| compound | space group | functional | average Bader charge of Mn [e] | average Bader charge of Ti [e] | average Bader charge of O [e] |
|---|---|---|---|---|---|
| Mn3O8Ti | R-3m, rhombohedral | r2SCAN+U+rVV10 | 1.99 | 2.38 | -1.04 |